With r2SCAN, we obtain for C at the Ru(0001)/β-Si$_3$N$_4$(0001) coincidence interface (most energetically favourable site, 1 impurity atom per 1.58 nm², cell matching 25:3, misorientation 30°, strain on Si$_3$N$_4$ 2.6%/2.6%) (remark: an idealized interface, with no sites tried inside the Si3N4) a shortest C-N distance from the solute of 1.38 Å, a Bader charge of the C solute of -0.06 e and a Voronoi volume of the C solute of 10.2 Å³. Calculations on C at the Rh(111)/β-Si$_3$N$_4$(0001) coincidence interface (most energetically favourable site, 1 impurity atom per 1.56 nm², cell matching 25:3, misorientation 30°, strain on Si$_3$N$_4$ 2%/2%) with r2SCAN (remark: an idealized interface, with no sites tried inside the Si3N4) yield a shortest C-N distance from the solute of 1.34 Å, a Bader charge of the C solute of 0.27 e and a Voronoi volume of the C solute of 9.3 Å³.